[HSE06] Co3RuAl2 (space group P4mm, no. 99): magnetic moment = 1.03 μ_B/atom